{"compound": "C13H11ClF2N2O3", "space_group": "P-1", "method": "r2SCAN+rVV10", "electron density of states mass [m_e]": 7.0, "effective density of conduction states at 300 K [per cm³]": 4.6e+20, "distance to the next conduction band [eV]": 0.37, "hole mass [m_e]": 9.4, "hole density of states mass [m_e]": 9.0, "effective density of valence states at 300 K [per cm³]": 6.8e+20}
{"compound": "PbYCuO3", "space_group": "Cmcm", "method": "DFT (r2SCAN)", "quadrupole coupling size (Cu) [MHz]": 57.5, "highest NQR line (Cu) [MHz]": 28.8}
{"compound": "Ir4Cu2B3", "space_group": "Amm2", "method": "DFT (r2SCAN)", "elastic constant (C11) [GPa]": 534, "elastic constant (C12) [GPa]": 171, "elastic constant (C13) [GPa]": 186, "elastic constant (C22) [GPa]": 479, "elastic constant (C23) [GPa]": 197, "elastic constant (C33) [GPa]": 325}
{"compound": "MgPdCuSi", "space_group": "F-43m", "method": "DFT (r2SCAN)", "mean Bader basin volume (Mg) [Å³]": 5.0, "mean Bader basin volume (Pd) [Å³]": 19.8, "mean Bader basin volume (Cu) [Å³]": 14.3, "mean Bader basin volume (Si) [Å³]": 16.1}